Relaxed structures from a DFT study of these cases:
- C on O's site with added H near the interface of amorphous HfO2 on amorphous InGaZnO4
- C on O's site near the interface of amorphous HfO2 on amorphous InGaZnO4

They can include metastable forms and reference structures, such as a clean host or a free molecule. Learned potentials proposed many of the starting structures, and made any amorphous part.

A periodic cell (CGa20Hf40In20O159Zn20, charge +4), relaxed in r2SCAN:
260
Lattice="11 0 0 0 11 0 0 0 26.3517" pbc="T T T"
O 7.805 1.029 0.047
O 6.011 8.409 0.122
In 1.786 9.34 0.166
O 4.502 5.655 0.389
O 5.159 0.088 0.453
Ga 0.97 4.414 0.739
In 9.425 2.261 0.782
O 3.407 8.199 0.77
O 10.484 5.686 0.945
Zn 5.238 2.046 0.96
O 0.243 8.096 1.123
Zn 6.93 7.485 1.565
O 7.608 9.805 1.555
O 7.164 5.413 1.711
In 9.716 9.774 1.721
In 1.928 1.151 1.787
In 4.814 9.559 1.82
O 0.761 10.417 1.801
Zn 7.229 0.63 2.012
O 1.906 5.548 1.989
O 0.97 3.035 2.108
Ga 8.998 5.505 2.126
O 8.789 7.466 2.089
O 3.71 2.176 2.187
In 3.809 6.466 2.17
O 6.687 2.47 2.296
Ga 0.621 6.838 2.406
O 9.274 0.906 2.502
O 9.271 3.703 2.638
O 3.191 10.479 2.845
Zn 6.156 4.215 2.929
O 5.373 7.759 2.855
Zn 2.865 3.708 3.003
O 5.832 10.926 3.34
O 1.71 7.965 3.417
O 4.456 4.794 3.458
Ga 1.515 9.878 3.505
O 10.404 6.067 3.646
Zn 4.22 0.981 3.707
Zn 8.072 2.589 3.831
In 0.087 3.998 3.838
O 10.212 9.468 3.944
O 1.221 0.764 4.075
In 8.979 7.714 4.192
In 10.148 0.682 4.457
O 7.634 6.158 4.644
O 1.946 4.13 4.69
Ga 6.849 10.503 4.781
O 3.669 6.75 4.898
In 5.744 7.385 4.927
O 7.363 8.798 4.945
O 6.716 3.402 5.004
O 8.124 0.849 5.152
O 10.159 2.78 5.212
Ga 2.324 7.82 5.183
O 3.736 1.85 5.362
O 1.848 9.539 5.439
In 3.695 4.762 5.615
Ga 7.228 4.908 5.934
Zn 10.844 9.208 6.029
In 2.041 0.716 6.098
Zn 5.441 2.193 6.075
O 5.964 0.135 6.287
O 10.809 0.031 6.396
O 5.582 5.627 6.364
O 1.035 6.832 6.368
C 10.869 7.289 6.527
O 4.9 8.441 6.627
Ga 10.611 2.931 6.988
Ga 7.73 0.954 7.067
O 8.339 4.875 7.409
Ga 4.873 10.082 7.379
O 1.052 1.902 7.633
O 6.465 2.24 7.713
O 3.322 4.457 7.654
Ga 9.796 5.994 7.702
O 3.163 10.746 7.658
O 9.167 2.086 7.795
O 10.99 4.544 7.753
Zn 5.42 7.002 7.798
O 8.447 10.489 7.955
In 10.365 0.284 8.468
Zn 1.662 4.923 8.466
O 7.16 7.233 8.68
O 0.609 9.464 8.762
In 7.835 3.42 8.942
O 5.71 10.369 9.005
Zn 2.066 2.131 9.22
In 7.532 9.157 9.241
Ga 2.369 9.979 9.181
Ga 4.324 4.45 9.297
O 4.483 6.363 9.347
Zn 5.529 1.344 9.421
O 10.23 6.67 9.411
O 3.977 2.615 9.578
O 3.608 8.83 9.917
O 6.142 4.436 10.023
Ga 10.888 8.362 10.089
O 2.343 5.363 10.226
O 2.182 0.392 10.297
O 7.189 1.895 10.277
O 10.124 0.91 10.399
In 6.346 6.564 10.566
Ga 3.121 7.103 10.603
O 9.246 9.073 10.583
O 8.937 3.963 10.668
Ga 9.612 5.677 10.858
O 1.411 2.697 10.98
Ga 4.893 9.796 10.971
O 1.378 7.901 11.095
O 6.448 8.731 11.084
O 5.073 0.609 11.273
In 8.354 0.617 11.377
Zn 0.671 0.59 11.581
In 3.431 1.808 11.616
Zn 6.825 3.349 11.712
Ga 1.709 4.34 11.745
O 8.169 6.455 11.665
O 4.545 6.762 11.941
O 10.972 5.136 11.954
O 3.543 3.886 12.159
In 9.826 3.218 12.52
In 8.597 8.449 12.567
O 0.227 9.923 12.559
O 4.239 9.463 12.718
O 7.92 2.141 12.896
Ga 4.489 5.204 12.913
Ga 1.03 8.312 12.978
O 8.081 10.484 13.041
O 10.77 1.536 13.193
O 6.226 4.544 13.161
O 2.633 0.967 13.327
O 10.373 7.45 13.364
Zn 5.492 8.232 13.363
O 1.996 6.666 13.456
O 1.196 3.893 13.623
Zn 7.752 5.828 13.772
O 7.185 7.663 13.862
O 9.359 4.603 14.034
Zn 10.244 10.705 13.966
Zn 3.259 10.271 14.143
Hf 0.212 5.704 14.156
Hf 1.423 2.078 14.477
Hf 7.415 0.968 14.635
O 4.254 5.48 14.736
O 1.845 8.841 14.72
O 5.647 2.249 15.052
O 4.712 8.202 15.209
Hf 2.983 7.097 15.261
Hf 5.688 4.223 15.401
O 8.955 10.882 15.414
O 0.656 0.304 15.519
O 8.412 2.364 15.735
O 7.332 5.246 15.742
O 6.07 10.831 15.71
O 2.872 2.592 15.835
O 1.642 5.629 15.847
O 0.083 2.794 15.925
O 10.192 6.021 15.932
O 3.354 10.694 16.044
Hf 9.19 4.264 16.221
Hf 4.492 1.253 16.486
Hf 9.995 1.159 16.586
Hf 5.821 9.029 16.706
Hf 1.297 9.726 16.705
O 7.502 8.065 16.916
O 2.396 7.854 17.117
O 10.798 8.269 17.13
O 5.365 4.255 17.326
Hf 1.766 3.375 17.458
Hf 0.597 6.421 17.457
O 10.88 4.339 17.653
O 5.046 7.395 17.817
O 10.474 10.612 17.845
O 5.807 1.439 18.029
O 8.306 4.619 17.993
Hf 6.783 6.104 18.095
Hf 9.037 8.775 18.127
O 3.46 2.269 18.248
O 9.347 2.01 18.312
O 2.257 10.264 18.334
O 5.123 9.882 18.502
O 1.032 1.998 18.648
O 2.114 5.147 18.554
O 7.964 10.431 18.571
Hf 3.524 8.497 18.977
Hf 5.203 3.223 19.129
O 8.119 7.185 19.167
Hf 9.833 3.815 19.328
O 10.591 6.107 19.325
Hf 9.645 0.452 19.647
Hf 6.301 0.234 19.744
Hf 2.534 0.847 19.663
O 5.845 5.304 19.664
O 1.654 7.768 19.665
O 9.968 8.879 19.982
O 6.829 2.497 20.129
O 4.539 1.262 20.36
Hf 1.396 5.763 20.376
O 0.487 0.176 20.605
O 8.647 4.812 20.58
O 4.27 7.601 20.626
O 2.97 9.915 20.596
O 0.439 4.031 20.734
O 9.654 2.233 20.79
O 4.147 3.844 20.753
O 8.085 0.179 20.931
Hf 9.263 6.747 20.897
Hf 0.793 9.119 21.019
O 2.257 1.994 21.373
O 5.953 9.929 21.436
Hf 4.689 5.724 21.545
Hf 7.526 3.531 21.698
O 0.175 7.034 21.752
O 7.863 7.847 21.841
Hf 0.368 2.251 21.866
O 2.564 5.948 21.988
Hf 4.149 9.214 22.219
Hf 4.108 2.337 22.277
O 6.526 5.218 22.262
Hf 7.876 9.794 22.395
O 2.068 8.695 22.602
O 10.032 9.569 22.571
O 4.003 0.212 22.821
O 6.146 2.402 22.842
O 8.991 5.726 22.894
O 5.048 7.413 23.097
O 4.163 4.289 23.16
O 8.661 2.975 23.284
Hf 1.528 6.963 23.44
O 0.606 0.839 23.451
O 0.37 3.421 23.529
Hf 7.28 6.733 23.545
O 8.489 0.155 24.002
O 7.257 8.756 24.133
O 3.255 2.149 24.27
Hf 10.382 10.458 24.343
Hf 9.686 4.473 24.364
O 6.091 0.289 24.53
Hf 7.272 1.996 24.541
O 0.096 6.068 24.636
O 3.874 9.27 24.586
O 2.949 6.313 24.727
Hf 4.101 0.257 24.841
O 5.904 5.836 24.83
O 0.586 8.676 24.881
Hf 1.171 2.122 24.987
Hf 4.008 4.319 25.11
O 8.5 6.331 25.314
Hf 4.571 7.409 25.274
O 5.588 3.05 25.679
O 8.259 3.581 25.682
Hf 7.218 10.027 25.773
O 10.74 0.896 25.908
Hf 10.147 7.334 25.889
O 9.282 9.314 25.912
O 10.787 3.439 25.983
O 2.303 3.68 26.029
O 2.356 0.423 26.089
Zn 6.812 4.826 26.236

A periodic cell (CGa20Hf40In20O159Zn20, charge +4), relaxed in r2SCAN:
260
Lattice="11 0 0 0 11 0 0 0 26.3517" pbc="T T T"
O 7.891 1.162 0.069
O 6.008 8.494 0.098
In 1.716 9.453 0.201
O 5.233 0.128 0.41
Ga 0.857 4.434 0.646
O 3.441 8.362 0.582
O 10.351 5.663 0.788
Zn 5.2 2.029 0.903
In 9.627 2.161 0.854
O 4.338 5.096 0.975
O 0.164 8.074 1.155
Zn 6.948 7.558 1.496
O 7.215 5.539 1.594
O 7.579 9.868 1.561
In 4.985 9.658 1.836
In 9.703 9.682 1.838
In 1.92 1.193 1.872
O 0.681 2.915 1.913
O 1.755 5.527 1.944
O 0.826 10.367 1.913
In 3.538 6.775 1.988
Zn 7.328 0.738 2.12
Ga 9.019 5.561 2.095
O 3.675 2.306 2.179
Zn 5.765 4.378 2.168
O 8.743 7.516 2.221
O 6.492 2.546 2.329
Ga 0.637 6.938 2.531
O 9.346 0.803 2.562
O 9.218 3.739 2.577
Zn 3.112 4.069 2.738
O 5.282 7.726 2.742
O 3.355 10.638 2.771
O 2.039 7.951 3.15
O 5.915 10.978 3.433
Ga 1.882 9.793 3.489
O 10.414 6.045 3.623
Zn 4.351 1.181 3.682
Zn 7.804 3.058 3.665
In 0.112 3.946 3.734
O 4.757 4.858 3.765
O 1.246 0.675 4.102
O 10.147 9.236 4.101
In 8.847 7.552 4.323
O 2.03 4.033 4.4
In 10.153 0.706 4.546
In 5.641 6.737 4.587
O 7.693 5.813 4.716
Ga 6.814 10.242 4.841
O 7.047 8.443 4.942
O 3.537 6.655 5.133
O 10.186 2.807 5.198
O 8.245 0.356 5.328
O 3.764 1.956 5.434
O 6.999 2.983 5.353
O 2.243 9.549 5.38
In 3.587 4.566 5.638
Zn 0.176 9.177 5.714
In 2.042 0.798 6.102
Zn 5.503 1.994 6.136
Ga 7.203 4.638 6.071
Ga 3.043 8.057 6.087
O 5.925 10.965 6.316
O 5.565 5.399 6.469
O 0.035 10.973 6.483
O 4.662 8.367 6.936
Ga 10.471 3.224 6.965
Ga 7.821 0.864 7.07
C 0.585 8.09 7.26
O 10.762 5.027 7.426
O 1.725 7.5 7.514
Ga 4.878 10.069 7.515
O 0.948 2.156 7.578
O 8.161 4.614 7.644
O 3.042 4.432 7.697
Zn 5.727 6.888 7.728
O 6.482 1.98 7.845
O 9.187 2.137 7.811
O 3.185 10.864 7.757
Ga 9.207 6.036 8.139
O 7.7 7.216 8.188
O 10.794 8.344 8.207
O 8.568 10.568 8.155
Zn 1.443 5.453 8.304
In 10.457 0.5 8.51
Zn 2.209 2.74 8.834
In 7.702 3.164 9.147
O 5.834 10.242 9.09
In 7.726 9.039 9.209
Zn 5.34 1.226 9.315
Ga 4.304 4.542 9.251
O 4.629 6.39 9.267
Ga 2.639 10.264 9.437
O 4.025 2.705 9.498
O 10.187 6.439 9.651
O 0.85 10.338 9.754
O 3.569 8.735 9.889
O 6.127 4.428 10.05
O 2.321 5.35 10.097
Ga 10.961 8.338 10.133
O 3.875 0.208 10.494
O 9.823 1.09 10.493
Ga 3.102 7.045 10.544
O 6.698 1.778 10.606
O 9.318 8.991 10.624
O 1.533 2.522 10.726
In 6.263 6.404 10.831
O 8.743 3.825 10.869
O 6.505 8.495 10.858
Ga 4.957 9.576 10.88
Ga 9.549 5.505 11.076
O 1.403 7.83 11.134
Zn 0.323 0.349 11.507
In 8.114 0.54 11.455
In 3.416 1.904 11.556
Ga 1.699 4.203 11.596
O 8.151 6.404 11.787
Zn 6.761 3.349 11.884
O 4.417 6.738 11.899
O 3.569 3.941 12.008
O 10.998 4.862 11.954
In 9.798 3.011 12.598
O 0.014 9.702 12.63
In 8.854 8.435 12.661
O 4.726 9.732 12.706
O 7.897 2.061 13.007
Ga 4.328 5.264 12.983
Ga 1.077 8.165 13.02
O 7.9 10.378 13.092
O 10.931 1.408 13.164
O 6.13 4.638 13.154
O 2.82 0.949 13.269
O 10.495 7.193 13.33
O 1.392 3.749 13.548
O 2.094 6.54 13.486
Zn 5.902 8.623 13.633
Zn 7.815 5.832 13.818
O 9.442 4.495 14.034
O 7.452 7.711 13.971
Zn 3.46 10.229 14.114
Zn 10.399 10.673 14.115
Hf 0.349 5.495 14.181
Hf 1.59 1.988 14.486
O 1.961 8.826 14.613
Hf 7.47 0.909 14.736
O 4.262 5.465 14.806
O 5.722 2.228 15.108
O 4.757 8.242 15.244
Hf 3.058 7.104 15.296
Hf 5.708 4.205 15.433
O 0.748 0.274 15.523
O 9.056 10.874 15.456
O 7.389 5.172 15.665
O 6.107 10.774 15.746
O 8.517 2.335 15.767
O 2.993 2.602 15.823
O 0.209 2.8 15.86
O 1.721 5.559 15.882
O 10.269 5.963 15.895
O 3.374 10.704 16.011
Hf 9.209 4.253 16.229
Hf 4.554 1.225 16.534
Hf 10.114 1.2 16.632
Hf 1.343 9.705 16.735
Hf 5.851 8.999 16.809
O 7.525 8.01 16.97
O 2.409 7.851 17.103
O 10.823 8.244 17.115
Hf 1.818 3.387 17.428
O 5.44 4.324 17.361
Hf 0.61 6.386 17.451
O 10.899 4.304 17.66
O 10.521 10.591 17.842
O 5.06 7.389 17.883
O 5.887 1.484 18.024
O 8.324 4.659 17.991
Hf 9.069 8.76 18.146
O 3.5 2.309 18.244
Hf 6.784 6.12 18.184
O 9.36 2.006 18.308
O 2.294 10.257 18.331
O 1.063 1.921 18.501
O 5.114 9.93 18.516
O 2.127 5.158 18.565
O 7.983 10.405 18.565
Hf 3.559 8.498 19.006
Hf 5.232 3.234 19.141
O 8.135 7.212 19.238
Hf 9.839 3.826 19.337
O 10.615 6.128 19.329
Hf 9.675 0.441 19.642
Hf 2.568 0.874 19.634
Hf 6.332 0.281 19.73
O 1.689 7.788 19.687
O 5.896 5.31 19.752
O 10.002 8.898 19.994
O 6.868 2.546 20.138
O 4.578 1.323 20.339
Hf 1.409 5.776 20.386
O 0.523 0.188 20.596
O 8.685 4.844 20.604
O 4.287 7.63 20.649
O 2.99 9.962 20.6
O 9.723 2.22 20.736
O 0.464 4.033 20.707
O 4.151 3.893 20.759
O 8.114 0.21 20.922
Hf 9.29 6.781 20.934
Hf 0.821 9.137 21.035
O 2.28 2.027 21.319
O 5.984 9.978 21.428
Hf 4.688 5.759 21.57
Hf 7.495 3.615 21.704
Hf 0.399 2.232 21.84
O 0.203 7.049 21.774
O 7.898 7.897 21.894
O 2.574 5.966 22.019
Hf 4.177 9.335 22.198
Hf 4.118 2.405 22.268
O 6.503 5.28 22.354
Hf 7.883 9.861 22.414
O 2.091 8.712 22.612
O 10.05 9.59 22.577
O 4.036 0.333 22.793
O 6.148 2.484 22.841
O 8.963 5.773 22.921
O 5.071 7.478 23.078
O 8.719 2.947 23.17
O 4.167 4.355 23.207
O 0.624 0.852 23.446
O 0.438 3.435 23.469
Hf 7.246 6.822 23.547
Hf 1.577 6.985 23.469
O 8.526 0.184 24.029
O 7.168 8.854 24.131
Hf 9.762 4.426 24.235
O 3.248 2.213 24.255
O 3.934 9.428 24.426
Hf 10.404 10.468 24.354
O 6.145 0.374 24.513
Hf 7.305 2.079 24.534
O 0.097 6.085 24.591
Hf 4.157 0.392 24.818
O 3.007 6.429 24.865
O 0.615 8.695 24.899
Hf 1.224 2.122 24.976
O 5.739 5.932 25.032
Hf 4.593 7.669 25.135
Hf 4.05 4.372 25.166
O 8.393 6.573 25.312
O 8.255 3.715 25.491
O 5.563 3.011 25.618
Hf 7.269 10.138 25.79
O 10.862 0.822 25.939
O 10.737 3.384 25.864
O 2.237 3.778 25.95
Hf 10.15 7.357 25.852
O 9.297 9.354 25.933
O 2.434 0.491 26.117
Zn 7.091 5.079 26.077

A periodic cell (CGa20Hf40In20O159Zn20, charge +4), relaxed in r2SCAN:
260
Lattice="11 0 0 0 11 0 0 0 26.3517" pbc="T T T"
O 7.828 1.016 0.073
O 6.068 8.388 0.118
In 1.786 9.319 0.222
O 4.549 5.649 0.403
O 5.178 0.07 0.462
Ga 0.96 4.446 0.733
In 9.438 2.264 0.822
O 3.441 8.194 0.774
O 10.45 5.679 0.945
Zn 5.253 2.035 0.971
O 0.293 8.037 1.189
Zn 7.069 7.646 1.637
O 7.613 9.781 1.572
O 7.243 5.513 1.737
In 1.909 1.117 1.812
In 4.778 9.575 1.833
In 9.713 9.66 1.829
O 0.742 10.4 1.825
Zn 7.252 0.613 2.026
O 1.951 5.556 1.98
O 0.986 3.03 2.079
O 3.71 2.118 2.174
In 3.879 6.449 2.201
O 6.717 2.455 2.285
Ga 9.064 5.593 2.257
O 8.855 7.544 2.367
Ga 0.76 6.873 2.54
O 9.249 0.908 2.581
O 9.285 3.733 2.644
O 5.441 7.797 2.816
Zn 2.886 3.696 2.924
Zn 6.261 4.224 2.864
O 3.165 10.445 2.945
O 5.851 10.908 3.343
O 4.529 4.687 3.397
O 1.852 8.023 3.507
Ga 1.402 9.868 3.585
Zn 4.218 0.958 3.721
O 10.523 6.035 3.688
Zn 8.14 2.563 3.835
In 0.116 3.942 3.827
O 10.332 9.455 3.981
O 1.182 0.778 4.111
In 10.125 0.583 4.56
O 1.988 4.091 4.636
O 7.739 6.087 4.613
O 3.792 6.69 4.639
In 9.208 7.667 4.566
In 5.897 7.284 4.806
Ga 6.847 10.449 4.795
O 6.762 3.374 5.005
O 7.399 8.754 5.031
O 8.111 0.796 5.196
O 10.119 2.752 5.186
Ga 2.881 8.118 5.167
O 3.729 1.882 5.349
In 3.738 4.725 5.527
O 1.87 9.577 5.552
Ga 7.266 4.88 5.929
Zn 5.448 2.202 6.026
In 1.997 0.846 6.11
O 5.904 0.123 6.242
O 5.609 5.66 6.302
O 4.549 8.488 6.407
O 10.849 0.001 6.494
Zn 0.15 9.105 6.566
Ga 10.525 3.101 6.943
C 1.719 7.222 6.863
Ga 7.694 0.994 7.068
Ga 4.766 10.117 7.305
O 0.06 4.811 7.388
O 8.383 4.93 7.393
Ga 9.774 6.234 7.499
O 0.99 2.091 7.624
O 3.329 4.435 7.57
O 6.434 2.264 7.683
Zn 5.302 7.07 7.673
O 3.095 10.836 7.674
O 9.143 2.188 7.782
O 1.936 7.129 7.979
O 8.429 10.592 8.004
Zn 1.629 4.781 8.434
In 10.328 0.433 8.497
O 7.013 7.337 8.55
O 0.571 9.458 8.659
In 7.769 3.475 8.924
O 5.649 10.362 8.892
Zn 2.03 2.14 9.227
Ga 4.282 4.469 9.238
O 4.414 6.399 9.236
In 7.476 9.213 9.195
Ga 2.337 9.998 9.179
O 10.206 6.683 9.293
Zn 5.468 1.319 9.387
O 3.934 2.631 9.57
O 3.564 8.847 9.914
O 6.093 4.487 9.969
Ga 10.84 8.349 10.018
O 2.347 5.282 10.177
O 2.077 0.403 10.268
O 7.112 1.937 10.261
O 10.063 0.953 10.439
In 6.287 6.618 10.476
Ga 3.075 7.079 10.539
O 9.223 9.081 10.52
O 8.937 3.96 10.616
Ga 9.596 5.68 10.765
O 1.359 2.692 10.99
O 1.329 7.888 11.024
O 6.425 8.769 11.03
Ga 4.828 9.764 11.034
O 5.005 0.578 11.228
In 8.258 0.64 11.363
O 8.141 6.477 11.537
Zn 0.624 0.612 11.607
In 3.406 1.813 11.61
Zn 6.776 3.36 11.695
Ga 1.683 4.338 11.741
O 4.499 6.726 11.838
O 10.949 5.159 11.896
O 3.494 3.865 12.21
In 9.81 3.222 12.479
In 8.56 8.442 12.496
O 0.213 9.925 12.546
O 4.186 9.392 12.753
O 7.885 2.152 12.884
Ga 4.466 5.217 12.873
Ga 1.004 8.307 12.936
O 8.055 10.48 13.02
O 6.197 4.545 13.133
O 10.726 1.542 13.215
O 2.589 0.965 13.309
O 10.338 7.458 13.324
O 1.968 6.679 13.415
Zn 5.49 8.252 13.453
O 1.127 3.898 13.609
Zn 7.733 5.807 13.736
O 7.184 7.63 13.8
O 9.334 4.607 14
Zn 10.207 10.688 13.95
Hf 0.175 5.722 14.127
Zn 3.216 10.28 14.141
Hf 1.391 2.085 14.474
Hf 7.394 0.978 14.63
O 4.242 5.518 14.699
O 1.812 8.839 14.717
O 5.629 2.261 15.05
Hf 2.956 7.118 15.24
O 4.703 8.203 15.28
Hf 5.65 4.24 15.393
O 8.928 10.877 15.403
O 0.635 0.3 15.516
O 8.398 2.361 15.73
O 7.311 5.231 15.721
O 6.052 10.837 15.714
O 2.851 2.6 15.83
O 1.621 5.655 15.814
O 0.067 2.784 15.935
O 10.172 6.019 15.914
O 3.325 10.713 16.041
Hf 9.169 4.266 16.207
Hf 4.478 1.26 16.485
Hf 9.974 1.149 16.577
Hf 5.823 9.044 16.747
Hf 1.288 9.728 16.709
O 7.5 8.065 16.932
O 2.387 7.853 17.118
O 10.788 8.264 17.138
O 5.343 4.255 17.322
Hf 0.589 6.415 17.442
Hf 1.75 3.362 17.464
O 10.872 4.344 17.642
O 10.465 10.61 17.846
O 5.053 7.407 17.865
O 5.797 1.436 18.033
O 8.299 4.622 17.985
Hf 6.777 6.11 18.108
Hf 9.036 8.77 18.144
O 3.452 2.262 18.249
O 9.344 2.009 18.312
O 2.251 10.261 18.343
O 2.106 5.143 18.542
O 5.115 9.894 18.53
O 7.959 10.428 18.585
O 1.023 2.001 18.674
Hf 3.516 8.496 18.994
Hf 5.198 3.22 19.131
O 8.121 7.178 19.18
Hf 9.836 3.815 19.323
O 10.595 6.101 19.328
Hf 9.648 0.457 19.648
Hf 2.534 0.84 19.675
O 5.842 5.297 19.669
O 1.659 7.766 19.685
Hf 6.305 0.238 19.763
O 9.972 8.876 19.998
O 6.826 2.484 20.133
O 4.537 1.259 20.367
Hf 1.402 5.758 20.375
O 0.483 0.175 20.619
O 8.646 4.803 20.579
O 4.273 7.6 20.646
O 2.969 9.913 20.615
O 0.441 4.027 20.738
O 9.647 2.239 20.798
O 4.149 3.835 20.76
O 8.1 0.179 20.946
Hf 9.278 6.732 20.903
Hf 0.794 9.116 21.045
O 2.259 1.987 21.387
O 5.969 9.928 21.453
Hf 4.702 5.713 21.554
Hf 7.546 3.504 21.706
O 0.187 7.023 21.761
O 7.885 7.842 21.845
Hf 0.369 2.242 21.875
O 2.575 5.931 21.991
Hf 4.168 9.203 22.234
Hf 4.112 2.33 22.288
O 6.542 5.198 22.265
Hf 7.917 9.789 22.409
O 2.083 8.682 22.621
O 10.063 9.559 22.6
O 4.023 0.21 22.829
O 6.154 2.392 22.849
O 9.005 5.71 22.9
O 5.084 7.392 23.1
O 4.178 4.28 23.175
O 8.662 2.959 23.312
Hf 1.555 6.944 23.45
O 0.606 0.833 23.47
O 0.373 3.412 23.536
Hf 7.294 6.729 23.536
O 8.51 0.118 24.043
O 7.28 8.748 24.131
O 3.25 2.13 24.279
Hf 9.695 4.455 24.379
Hf 10.406 10.447 24.389
O 6.109 0.283 24.547
Hf 7.252 2.013 24.578
O 0.122 6.044 24.644
O 3.929 9.26 24.57
O 2.983 6.319 24.737
O 5.922 5.816 24.833
Hf 4.115 0.248 24.855
O 0.615 8.657 24.922
Hf 1.182 2.123 25
Hf 4.043 4.312 25.13
O 8.518 6.341 25.317
Hf 4.606 7.411 25.29
O 5.583 2.999 25.667
O 8.252 3.591 25.705
Hf 7.252 10.016 25.77
O 10.761 0.899 25.931
Hf 10.199 7.3 25.917
O 10.789 3.435 25.989
O 2.307 3.71 26.023
O 9.309 9.274 25.967
O 2.376 0.389 26.113
Zn 6.938 4.968 26.255
